Calculated properties

amorphous In-Ga-Zn oxide (In:Ga:Zn = 5:1:6), O atom (bonded to 3 Zn at 1.89 to 1.91 Å), defect-free, quenched sample 3 / HSE06 on r2SCAN geometries (remark: such values missed their lab check; a learned potential made the glass) / NQCC C_Q for ¹⁷O: 3.43 MHz
cyclo[CH2CH2CHCHCH]* on W(110) / rev-vdW-DF2 / shortest adsorbate-to-substrate C–W bond distance: 2.22 Å / shortest adsorbate-to-substrate H–W bond distance: 1.98 Å / longest intra-adsorbate C-C bond length: 1.54 Å / C–H bond length in the adsorbate: 1.18 Å
hexagonal La2O3, Ni at an interstitial site (Ni_i) / DFT-r2SCAN (remark: a lower state may be missing) / local magnetic moment on the Ni atom in charge state +3, within its PAW sphere: 0.65 μB / local magnetic moment on the Ni atom in charge state +2, within its PAW sphere: 1.51 μB / local magnetic moment on the Ni atom in charge state +1, within its PAW sphere: 0.83 μB
gas-phase reaction MoOF4 + SiH(OSiH3)3 → MoO(Si(OSiH3)3)F3 + HF, second reactant: a molecular model of a hydride; surface modeled: silica / ωB97M-V//ωB97X-D3(BJ) (remark: not checked against measurements; another of the model's groups binds in the highest saddle, which may lie too low) / activation enthalpy at 298 K relative to the separated reactants on the singlet surface: 159.8 kJ/mol
gas-phase reaction Ge(NEtMe)2 → Ge(NEtMe) + NEtMe / a collision-limit estimate on ωB97M(2)//PBE0-D3(BJ) (remark: not checked against measurements) / log10 of the upper-bound first-order rate constant (s⁻¹) in the high-pressure limit at 200 °C: -11.6 / log10 of the upper-bound first-order rate constant (s⁻¹) in the high-pressure limit at 300 °C: -5.9 / log10 of the upper-bound first-order rate constant (s⁻¹) in the high-pressure limit at 400 °C: -2.0
one Cu atom on free-standing monolayer GaSe with one Se vacancy in the upper face / HSE06+rVV10 on r2SCAN+rVV10 geometries (remark: not checked against measurements; a trap on the path costs more to leave; from below, a trap on the path costs more to leave; leaving the opening costs more) / crossing barrier from the upper face to the lower face, with the landed adatom as initial state: 1.19 eV / crossing barrier from the lower face to the upper face, with the landed adatom as initial state: 0.06 eV
CrB-type YGe, structure optimized with r2SCAN, axes chosen so that b > a > c / LAK / ballistic conductance per unit area across the (111) plane: 0.495 ×10¹⁵ S/m²
monoclinic ZrO2, space group P21/c, doped with barium (3.12% of cation sites) and containing 1.56% compensating oxygen vacancies, epitaxially strained to the (001) plane of the polar phase at +1% biaxial strain, in its own lowest-energy orientation, single Zr31BaO63 SQS / r2SCAN+rVV10 (remark: not checked against measurements) / total energy difference with respect to the Pca2_1 ferroelectric film: -20.7 meV per formula unit
InGaZnO4 (amorphous), In atom (bonded to 6 O; 3.71 Å from the defect) at an O vacancy holding one H (charge +1; as H on metal; the missing O was bonded to 3 In and 1 Zn; nearest metals Zn at 2.1 Å, In at 2.1 Å, In at 2.6 Å, In at 2.8 Å and Ga at 3.0 Å) / LAK on r2SCAN geometries (remark: such values missed their lab check, which had only other elements; a learned potential made the glass; the structure isn't a minimum in HSE06) / ¹¹⁵In NQCC (C_Q): 248 MHz
Ca1 Hg3 [#194], r2SCAN-optimized geometry / HSE06 + Boltzmann transport with a constant mean free path (remark: the same calculation in r2SCAN missed its lab check) / apparent carrier density 1/(e·abs(⟨RH⟩)) at 295 K: 4.19 ×10²² cm⁻³ / Hall mobility per nm of mean free path at 295 K: 1.17 cm²/(V s)
bare (100) surface of TiN, ordered monolayer of the phosphonic acid C4H11O3P (R-PO(OH)2 → RPO3H* + ½ H2, R = butyl), 3.2 molecules/nm², 2 per cell / optB88-vdW on rev-vdW-DF2 geometries (remark: this kind of calculation missed its lab check; such changes were mostly too negative; noisy by about 0.05 eV) / work function change upon coating: 0.40 eV
Mo [#229], cleavage along the (111) plane, bulk interplanar distance at the cut d = 0.91 Å / DFT-r2SCAN / broken-bond density: 69.8 per nm² / longitudinal elastic constant normal to the plane: 405 GPa
Zr + Lu system (two neutral atoms in free space), lowest state found, head-on (180° c.m. scattering), c.m. energies / scalar-relativistic r2SCAN (remark: not checked against measurements) / classical turning point at 300 eV: 0.930 Å / classical turning point at 1000 eV: 0.693 Å / classical turning point at 3000 eV: 0.513 Å
isolated Co adatom on Rh(111), prior to any reaction with the substrate / RPBE (remark: the same calculation in r2SCAN+rVV10 missed its lab check) / binding energy relative to the free atom (positive = bound): 3.19 eV
cobalt (0001) surface with adsorbed PF3, slab cell with a surface area of 0.85 nm² / rev-vdW-DF2 / eΦ at an adsorbate coverage of 1.2 per nm²: 5.41 eV / adsorbate Bader charge, averaged over the adlayer, at 1.2 adsorbates/nm²: -0.12 e / eΦ at an adsorbate coverage of 2.4 per nm²: 5.54 eV / adsorbate Bader charge, averaged over the adlayer, at 2.4 adsorbates/nm²: -0.10 e / eΦ at an adsorbate coverage of 3.5 per nm²: 5.64 eV / adsorbate Bader charge, averaged over the adlayer, at 3.5 adsorbates/nm²: -0.09 e
substrate-free Hf0.5Zr0.5O2 film 8 cation layers thick, cut parallel to the (112) plane of the tetragonal P42/nmc crystal, indexing basis (a, b, c) = (3.6, 3.6, 5.2) Å, interleaved Hf and Zr planes, ε∥ = -1.5% (biaxial), both faces bare / HSE06 on r2SCAN+rVV10 geometries (remark: not checked against measurements; the k-mesh can miss a band edge) / χ (from bulk CBM, face with higher E_vac): 1.97 eV / E_vac − E_CBM(bulk) at the face with the lower vacuum level: 1.92 eV